Calculated properties

compound	space group	method	remark	formation energy [eV per atom]
Sn2Mg2CsAs3	Pmmm	HSE06	doubtful: it includes the strain energy of another functional's geometry	-0.33
MoV4Ti	F-43m	PET-OMat-S (machine-learned potential)	-	-0.02